First-principles data

BeHg3S4 in I-42m; r²SCAN (remark: doubtful); average lattice thermal conductivity at 300 K: 0.776 W m⁻¹ K⁻¹; κL (⊥ c, 300 K): 0.839 W m⁻¹ K⁻¹; κL along the c axis at 300 K: 0.649 W m⁻¹ K⁻¹; isotopically pure lattice thermal conductivity κ_pure at 300 K, averaged over x, y and z: 0.776 W m⁻¹ K⁻¹
KGaH2 in Cmcm; GGA-PBEsol; bulk modulus B0: 21 GPa
PbB₂Se₃S in C2, No. 5; r²SCAN; E_form: -0.37 eV atom⁻¹
Hf₂OSe in R3m, No. 160; HSE; E_form: -1.55 eV atom⁻¹
Fe₂Pt₃Co in C2/m, No. 12; r2SCAN+rVV10; net magnetization: 1.65 μ_B/atom
ordered In₀.₂₅Ga₀.₇₅Sb₀.₂₅As₀.₇₅ in Amm2, No. 38, pressurized to 2 GPa; HSE; computed minimum direct band gap: 0.851 eV
TiPtSi in F4̄3m, No. 216, pressurized to 2 GPa; LDA; atomic volume: 16.1 A^3/atom
TbMn2B2 in I4/mmm; PBEsol+SOC (remark: not the ground state); net magnetization: 1.56 μ_B/atom
Mg2CdHgZn2Te6 in P2, +2.4% biaxial strain in the (001) plane; HSE; atomic volume: 29.8 A^3/atom
lithium monouranate in I4/mmm, No. 139; r²SCAN (remark: without LO-TO splitting); maximum zone-center phonon frequency (no LO-TO splitting): 773 1/cm
Mg₂Sn₄Bi₃As in Cm, No. 8; GGA-PBEsol (remark: doubtful: the cell and its end members may not have kept one structure); mixing energy relative to MgSn₂As₂ and MgSn₂Bi₂ in the Cmc21 structure: 23.45 meV/atom
SnHfO3 in P21/m; MS2; hole eff. mass (directional harmonic avg.): 1.008 mₑ